Simulation summary

| Formula | System | Theory | Remark | ¹⁷O quadrupole coupling constant (C_Q) [MHz] |
|---|---|---|---|---|
| a-InGaZnO4 | O atom (bonded to 2 In and 2 Zn; 2.39 Å from the defect) at an O vacancy holding one H (charge +1; as H on metal; the missing O was bonded to 2 In and 1 Zn; nearest metals In at 2.1 Å, In at 2.1 Å, Zn at 2.3 Å, Ga at 2.9 Å and Zn at 3.1 Å) | LAK on r2SCAN geometries | such values missed their lab check; a learned potential made the glass; the structure isn't a minimum in HSE06 | 2.26 |